At the HISS level, FePd4Au [Pmmm] (spins parallel) shows a calculated band-gap energy of 0.00 eV.

At the PET-OMat-S (machine-learned potential) level, rhombohedral Al6BSb7 [R3m] shows a heat of formation of 0.01 eV per atom.

At the r2SCAN level, In12C2P3N [P1] (-1.2% biaxial strain in the (001) plane) shows a lattice parameter a of 6.276 Å, a b lattice parameter of 7.352 Å, a lattice parameter c of 8.357 Å, a calculated density of 6.838 g/cm3, a mean nearest-neighbor separation of 2.452 Å and a smallest first-neighbour distance of nitrogen of 2.348 Å.

At the r2SCAN+rVV10 level, B2 IrAl shows an electronic density of states near the Fermi level (within about 0.2 eV) of 0.251 states/eV per atom.

According to MACE-MPA-0 (machine-learned potential), hexagonal LuTiZr6 [P-6m2] has a Hill-averaged shear modulus GH of 36.64 GPa, an aggregate Young's modulus Y (VRH) of 96.28 GPa, an elastic stiffness c11 of 129.6 GPa, an elastic stiffness c12 of 63.62 GPa, an elastic stiffness c13 of 58.67 GPa and an elastic stiffness c33 of 156.7 GPa.

At the PET-OMat-S (machine-learned potential) level, rhombohedral V3Cr3Ge2 [R32] (remark: without LO-TO splitting) shows a maximum zone-center phonon frequency (no LO-TO splitting) of 302 cm^-1.

At the WC level, tetragonal CaAuZn2Ge [I4mm] shows an atomic volume of 19.0 Å³/atom.

According to GAM, monoclinic FrAg2CuTe2 [C2/m] (with the lattice vectors of FrAg2CuSe2) has a calculated band-gap energy of 1.86 eV.

At the HSE06 level, orthorhombic Rb3KNa2Li2Te4 [Fmm2] shows a heat of formation of -1.14 eV per atom.

At the LDA level, rhombohedral Sb4S3 [R-3m] ((0001) biaxial strain, ε = +1%) shows a strain energy of 1.520 meV per atom and an average in-plane stress (tensile positive) of 0.964 GPa.

At the PET-OMAD-S (machine-learned potential) level, HfTa4C3N [Cm] (+1% uniaxial strain along [100]) shows a strain energy of 1.274 meV per atom and a σ (uniaxial, tension positive) of 3.332 GPa.

According to MACE-MPA-0 (machine-learned potential), monoclinic KRb5Ag2Br4 [C2/m] has an atomic volume of 43.5 Å³/atom.